Simulation summary

MACE-MPA-0 (machine-learned potential) predicts that AlGaPbSe$_4$ in P4/nbm, no. 125 has a c$_{44}$ of 17.01 GPa, a Voigt-Reuss-Hill Poisson ratio ν$_{VRH}$ of 0.296, an aggregate compressional wave velocity V$_P$ of 3.259 km/s, a polycrystalline transverse sound velocity of 1.755 km/s and a Debye temperature (elastic) of 193.3 K.

SevenNet-0 (machine-learned potential) gives CuScAl4O8 in R3m a c$_{44}$ of 70.59 GPa, a Voigt-Reuss-Hill Poisson ratio ν$_{VRH}$ of 0.317, an aggregate compressional wave velocity V$_P$ of 8.583 km/s, a polycrystalline transverse sound velocity of 4.446 km/s and a Debye temperature (elastic) of 686.0 K.

PBEsol gives NbVW2 in F-43m a c$_{44}$ of 57.78 GPa, an unscreened plasma energy averaged over polarisation directions of 7.639 eV, a (ρλ)_avg over directions of 6.331 10⁻¹⁶ Ω m², a Voigt-Reuss-Hill Poisson ratio ν$_{VRH}$ of 0.366, an aggregate compressional wave velocity V$_P$ of 5.057 km/s and a polycrystalline transverse sound velocity of 2.322 km/s.

PET-OMAD-S (machine-learned potential) predicts that Hg$_4$Cd$_4$S$_7$Se in P3m1, no. 156 has a c$_{44}$ of 12.13 GPa, a Voigt-Reuss-Hill Poisson ratio ν$_{VRH}$ of 0.384, an aggregate compressional wave velocity V$_P$ of 3.498 km/s, a polycrystalline transverse sound velocity of 1.521 km/s and a Debye temperature (elastic) of 173.9 K.

PET-OMat-S (machine-learned potential) predicts that ordered Sn$_{0.4}$Si$_{0.2}$Ge$_{0.4}$ in R3m, no. 160 has a c$_{44}$ of 25.72 GPa, a Voigt-Reuss-Hill Poisson ratio ν$_{VRH}$ of 0.251, a Vickers hardness (empirical model) of 4.321 GPa, an aggregate compressional wave velocity V$_P$ of 4.198 km/s, a polycrystalline transverse sound velocity of 2.422 km/s and a Debye temperature (elastic) of 263.8 K.

PET-OMat-S (machine-learned potential) predicts that Zn$_3$LiZr$_4$ in P4/mmm, no. 123 has a c$_{44}$ of 57.25 GPa, a Voigt-Reuss-Hill Poisson ratio ν$_{VRH}$ of 0.329, an aggregate compressional wave velocity V$_P$ of 4.511 km/s, a polycrystalline transverse sound velocity of 2.278 km/s and a Debye temperature (elastic) of 286.7 K.

LDA predicts that Ga$_2$Pd in Fm$\bar{3}$m, no. 225 has a c$_{44}$ of 25.64 GPa, a Voigt-Reuss-Hill Poisson ratio ν$_{VRH}$ of 0.422, an aggregate compressional wave velocity V$_P$ of 4.208 km/s, a polycrystalline transverse sound velocity of 1.542 km/s and a Debye temperature (elastic) of 204.3 K.

SevenNet-0 (machine-learned potential) gives GaHf$_2$As$_3$ in P$\bar{4}$m2, no. 115 a c$_{44}$ of 13.78 GPa, a Voigt-Reuss-Hill Poisson ratio ν$_{VRH}$ of 0.377, an aggregate compressional wave velocity V$_P$ of 3.922 km/s, a polycrystalline transverse sound velocity of 1.742 km/s and a Debye temperature (elastic) of 219.8 K.

PET-MAD-S 1.6 (machine-learned potential) gives Ga$_4$MgSr in P6/mmm, no. 191 a c$_{44}$ of 27.00 GPa, a Voigt-Reuss-Hill Poisson ratio ν$_{VRH}$ of 0.336, an aggregate compressional wave velocity V$_P$ of 3.881 km/s, a polycrystalline transverse sound velocity of 1.929 km/s and a Debye temperature (elastic) of 231.9 K.

PET-OMAD-S (machine-learned potential) gives Al$_4$CuRh in P3m1, no. 156 a c$_{44}$ of 20.48 GPa, a Voigt-Reuss-Hill Poisson ratio ν$_{VRH}$ of 0.359, an aggregate compressional wave velocity V$_P$ of 5.240 km/s, a polycrystalline transverse sound velocity of 2.458 km/s and a Debye temperature (elastic) of 337.0 K.

PET-OMat-S+D3(BJ) (machine-learned potential) predicts that PtSn$_3$S$_6$Se$_2$ in P3m1, no. 156 has a c$_{44}$ of 11.11 GPa and a Voigt-Reuss-Hill Poisson ratio ν$_{VRH}$ of 0.260.

PBEsol predicts that Ga$_5$In$_2$As$_7$ in R3m, no. 160 has a c$_{44}$ of 32.04 GPa, a Voigt-Reuss-Hill Poisson ratio ν$_{VRH}$ of 0.262, a Vickers hardness (empirical model) of 5.434 GPa, an aggregate compressional wave velocity V$_P$ of 4.545 km/s, a polycrystalline transverse sound velocity of 2.581 km/s and a Debye temperature (elastic) of 295.3 K.

PBEsol gives Zn$_4$Hg$_2$SeTe$_5$ in P3m1, no. 156 a c$_{44}$ of 17.37 GPa, a Voigt-Reuss-Hill Poisson ratio ν$_{VRH}$ of 0.323, an aggregate compressional wave velocity V$_P$ of 3.343 km/s, a polycrystalline transverse sound velocity of 1.711 km/s and a Debye temperature (elastic) of 185.6 K.

MACE-MPA-0 (machine-learned potential) predicts that ordered InP$_{0.5}$Sb$_{0.5}$ in I$\bar{4}$2d, no. 122 has a c$_{44}$ of 27.62 GPa, a max. Γ phonon freq. (computed cell) of 298.5 cm-1, a Voigt-Reuss-Hill Poisson ratio ν$_{VRH}$ of 0.324, a Vickers hardness (empirical model) of 2.927 GPa, an aggregate compressional wave velocity V$_P$ of 3.800 km/s and a polycrystalline transverse sound velocity of 1.938 km/s.

PBEsol predicts that GaCe$_3$N in Pm$\bar{3}$m, no. 221 has a c$_{44}$ of 38.40 GPa, a maximum local spin moment of 0.445 Bohr magnetons, a Voigt-Reuss-Hill Poisson ratio ν$_{VRH}$ of 0.249, an aggregate compressional wave velocity V$_P$ of 4.361 km/s, a polycrystalline transverse sound velocity of 2.522 km/s and a Debye temperature (elastic) of 299.2 K.

PET-OMat-S (machine-learned potential) gives Mn$_5$Mg$_2$STe$_6$ in R3m, no. 160 (remark: not the ground state) a c$_{44}$ of 9.49 GPa, a Voigt-Reuss-Hill Poisson ratio ν$_{VRH}$ of 0.364, an aggregate compressional wave velocity V$_P$ of 3.521 km/s, a polycrystalline transverse sound velocity of 1.629 km/s and a Debye temperature (elastic) of 173.4 K.